DFT results

Sn-doped InP (F-43m, 3.1×10²⁰ cm⁻³, 1.56% of P sites substituted), periodic array of neutral dopants, at the undoped r2SCAN+rVV10 lattice, no spin-orbit coupling by LAK on r2SCAN geometries (remark: not checked against measurements; its carriers are neither clearly free nor bound; the valence band edge is ill-defined) → computed mean energy of the minority-spin Sn p level in the gap above the valence band edge 0.22 eV, computed bottom of the minority-spin Sn p level in the gap above the valence band edge 0.05 eV, computed upper band edge of the in-gap Sn p level (minority spin) above the VB edge 0.36 eV, filling of the minority-spin Sn p level in the gap 71 %, share on Sn of the minority-spin Sn p level in the gap 27 %
hexagonal La2O3 (space group P-3m1, No. 164), pair made of interstitial oxygen and a zirconium atom occupying a lanthanum lattice site, charge +1, at a 6-fold site of O, C1 symmetry by HSE06 at r2SCAN's lattice → d(O–O) at the defect 1.434 Å
amorphous SiO2 surface with 4.1 OH groups per nm², band of the symmetric N-C stretch of CH3 bonded to N (mixed with the rock of CH3 bonded to N; Si-N stretch of N bonded to two C and Si; the higher in wavenumber of 2 such; one mode per cell) at the reacting site after the step O-H* + SiMe2(NMe2)2 → O-SiMe(NMe2)2* + CH4, 1.5 nm² cell by rev-vdW-DF2 (remark: such values missed their lab check in r2SCAN+rVV10; one small patch, and a learned potential made the glass; the product may have lower forms) → harm. freq. 1001 cm^-1
aqueous deprotonation reaction [Fe(H3SiO4)(H2O)5]⁺ → [Fe(H3SiO4)(OH)(H2O)4] + H⁺, ligand, in any protonation state: silicate by r2SCAN-D4/SMD//B3LYP-D4 with no outer waters and a literature proton hydration energy (remark: the same calculation in ωB97M-V/SMD missed its lab check; the method's mean absolute error on like measurements is 4.0 log units) → −log₁₀ Ka (T = 25 °C) 11.0
KTaO3 (space group Pm-3m), cubic perovskite structure, in shear on (110) along [1-10], other stresses relaxed by PBEsol (remark: the same calculation in r2SCAN missed its lab check; in r2SCAN an instability sets in before the peak) → theoretical strength in shear τth (first local maximum of the Cauchy stress) 31.2 GPa
quartz-type GeO2, pair made of a missing germanium atom and a hafnium atom occupying a germanium lattice site, charge -1, spin 1/2, about C1 symmetry, nucleus: Hf with 6 O at 1.97 to 2.57 Å, part of the defect, 2.57 Å from the atom with the most spin by DD-PBE0 on HSE06 geometries (remark: the isotropic part lacks core polarization) → ¹⁷⁷Hf Fermi contact hyperfine interaction -5.04 MHz, dipolar ¹⁷⁷Hf hyperfine coupling constant T (A∥ = a_iso + 2T) -0.25 MHz
Hf0.5Zr0.5O2:Na (Pca2₁, 6.25% cation-site substitution, 4.69% of O sites vacant for charge balance), stress-free, one quasi-random Hf15Zr15Na2O61 cell by r2SCAN+rVV10 → ECN(Na) 5.2, average length of bonds to Na 2.295 Å, ECN(Hf) 6.4, average length of bonds to Hf 2.119 Å, ECN(Zr) 6.5, average length of bonds to Zr 2.137 Å
HfO2 (space group Pca21), Al on Hf's site next to F on O's site, charge +1, spin 1/2, on the O site with 3 Hf at a mean 2.10 Å, about C1 symmetry, nucleus: Hf with 7 O at 2.01 to 2.55 Å, 2.55 Å from the atom with the most spin by DD-PBE0 on HSE06 geometries (remark: a lower, rearranged state exists; the electron may be partly the host's own) → atomic spin population (Voronoi partitioning) -0.001 electrons
the gas-phase protolysis MoO2I2 + H2O2 → MoO2(OOH)I + HI by PW6B95-D3(BJ)//ωB97X-D3(BJ) (remark: the same calculation in ωB97M-V missed its lab check on activation energies) → 298 K activation enthalpy for the singlet channel measured from the separated-reactant asymptote 45.2 kJ/mol
aqueous cleavage of the Si-N bond of Si(OSiH3)3-NHSiH3 (a cluster model of silicon oxynitride) by HO2⁻ (keeping its O-O bond), 3 further explicit waters, etchant at 1 mol/L, associative path by ωB97M-V/SMD//B3LYP-D4 (remark: this method missed its lab check; the change with temperature is unreliable; ωB97M-V's Si-N barriers are far below those from measured etch rates) → activation free energy at 80 °C (largest rise from the reactants or any earlier minimum) 41.3 kJ/mol, log10 of the Eyring rate constant per bond (s⁻¹) at 80 °C and 1 M etchant 6.8
wurtzite GaN (space group P63mc, No. 186), rhenium atom occupying a gallium lattice site, charge +1, spin 1/2, about Cs symmetry, nucleus: Ga with 4 N at 1.92 to 2.00 Å, 3.1 Å from the atom with the most spin, mean of 4 alike by DD-PBE0 on HSE06 geometries → CQ(⁶⁹Ga) 19.7 MHz, atomic spin population (Voronoi partitioning) 0.011 electrons
bare β-Ga2O3(010), etch step (*F)(*O)2(*OH)GaF2 → the surface without it + GaF3(g) (GaF3 leaving; once the site has reacted with 3 HF), 1.37 nm² cell by HSE06-D3(BJ)//r2SCAN+rVV10 (remark: the surface is metastable, as it has a lower form) → computed thin-slab bandgap (before the etch step, surface states included) 3.08 eV, vacuum-aligned HOMO level of the starting slab -7.49 eV, position of the slab's lowest empty level prior to reaction, with the vacuum level set to zero -4.41 eV